Q: What does r²SCAN give for a substitutional Ti impurity at the In site in rock salt indium phosphide (1 in 16)?
A: The lattice parameter a is 5.475 angstrom, the avg. dopant–NN distance (6 neighbors) is 2.597 angstrom and the volume change per atom is -0.917 %.